{"formula": "bare Al(111)", "case": "surface Al atom (bonded to 7 Al, and to C of the adsorbate; 0.4 Å above the adsorbate-free surface's top heavy atom) beside intact adsorbed hexafluoroacetylacetone (enol), coverage 0.91 per nm²", "xc": "r2SCAN+rVV10", "shortest Al-Al bond distance [Å]": 2.79, "longest Al–Al bond length [Å]": 2.98, "bond length between surface Al and adsorbate C [Å]": 2.16}